Within the study of adsorption in HSE06 (starting from r2SCAN+rVV10's structures), the (010) surface of MgZn2Se3 (space group Cc) is found to have an adsorption energy of O by HSE06 of 1.91 eV, an adsorption energy of S by HSE06 of 0.70 eV and an adsorption energy of O less that of S by HSE06 of 1.21 eV. Within the study of adsorption in HSE06 (starting from r2SCAN's structures), the (001) surface of SmNbSi (space group P4/nmm) is found to have an adsorption energy of O by HSE06 of -1.434 eV. Within the study of adsorption in HSE06 (starting from r2SCAN+rVV10's structures), a (110)-oriented In2SnTe surface (space group I-42d) is found to have an adsorption energy of O by HSE06 of 0.68 eV, an adsorption energy of S by HSE06 of -0.17 eV and an adsorption energy of O less that of S by HSE06 of 0.85 eV. a (11-21)-oriented LaNi2Rh3 surface (space group P6/mmm) was studied in the study of adsorption in HSE06 (starting from r2SCAN's structures), where its adsorption energy of O by HSE06 equals -0.60 eV, its adsorption energy of N by HSE06 equals -0.70 eV and its adsorption energy of N less that of O by HSE06 equals -0.106 eV. Within the study of adsorption in HSE06 (starting from r2SCAN's structures), a (310)-oriented N4YZr4 surface (space group I4/m) is found to have an adsorption energy of O by HSE06 of -3.06 eV. a (120)-oriented CGa3N3Si surface (space group Pmn21) was studied in the study of adsorption in HSE06 (starting from r2SCAN+rVV10's structures), where its adsorption energy of O by HSE06 equals 0.15 eV, its adsorption energy of S by HSE06 equals -1.12 eV and its adsorption energy of O less that of S by HSE06 equals 1.264 eV. Within the study of adsorption in HSE06 (starting from r2SCAN's structures), a (001)-oriented Hf3Mo2N3 surface (space group I4/mmm) is found to have an adsorption energy of O by HSE06 of -0.705 eV. Within the study of adsorption in HSE06 (starting from r2SCAN+rVV10's structures), a (010)-oriented Ag2HgSe3SiTe surface (space group Cm) is found to have an adsorption energy of O by HSE06 of 0.52 eV, an adsorption energy of S by HSE06 of 0.62 eV and an adsorption energy of O less that of S by HSE06 of -0.10 eV. The (100) surface of Y3ZrN4 (space group Pm-3m) was studied in the study of adsorption in HSE06 (starting from r2SCAN's structures), where its adsorption energy of O by HSE06 equals -0.731 eV. a (100)-oriented AlIn3Sb4 surface (space group P-43m) was studied in the study of adsorption in HSE06 (starting from r2SCAN+rVV10's structures), where its adsorption energy of O by HSE06 equals 0.33 eV. a (111)-oriented Ga7Ni3 surface (space group Im-3m) was studied in the study of adsorption in HSE06 (starting from r2SCAN's structures), where its adsorption energy of O by HSE06 equals 0.38 eV, its adsorption energy of N by HSE06 equals 0.62 eV and its adsorption energy of N less that of O by HSE06 equals 0.248 eV. Within the study of adsorption in HSE06 (starting from r2SCAN's structures), the (110) surface of Ta2Mo (space group I4/mmm) is found to have an adsorption energy of O by HSE06 of -2.132 eV. Within the study of adsorption in HSE06 (starting from r2SCAN's structures), a (001)-oriented MgN5Zr4 surface (space group I4/m) is found to have an adsorption energy of O by HSE06 of -0.262 eV. Within the study of adsorption in HSE06 (starting from r2SCAN's structures), the (0001) surface of V4InGaC2 (space group P-6m2) is found to have an adsorption energy of O by HSE06 of -2.482 eV. Within the study of adsorption in HSE06 (starting from r2SCAN's structures), a (103)-oriented C2Nb2Zr surface (space group Immm) is found to have an adsorption energy of O by HSE06 of -2.53 eV. The (11-20) surface of Ti2NbMo2 (space group R-3m) was studied in the study of adsorption in HSE06 (starting from r2SCAN's structures), where its adsorption energy of O by HSE06 equals -2.90 eV. The (151) surface of NbGaSi (space group Cmcm) was studied in the study of adsorption in HSE06 (starting from r2SCAN's structures), where its adsorption energy of O by HSE06 equals -0.811 eV. Within the study of adsorption in HSE06 (starting from r2SCAN+rVV10's structures), a (20-1)-oriented Cu2Se3Ti surface (space group C2/m) is found to have an adsorption energy of O by HSE06 of 1.16 eV, an adsorption energy of S by HSE06 of 1.01 eV and an adsorption energy of O less that of S by HSE06 of 0.14 eV. Within the study of adsorption in HSE06 (starting from r2SCAN's structures), the (31-2) surface of Ta2V3C4 (space group C2/m) is found to have an adsorption energy of O by HSE06 of -1.353 eV. a (001)-oriented B4CY2 surface (space group Pbam) was studied in the study of adsorption in HSE06 (starting from r2SCAN's structures), where its adsorption energy of O by HSE06 equals -3.073 eV.